- glaserite-type K$_{3}$ErV$_{2}$O$_{8}$ (P$\bar{3}$m1): HSE06 hybrid DFT calculated electronic gap between occupied and empty levels 5.067 eV, highest spin magnetic moment among all atomic sites 2.957 Bohr magnetons
- ZnO, $\mathrm{Se_{Zn}}$, 1 out of 18: DFT (PBEsol) calculated electronic gap between occupied and empty levels 0.435 eV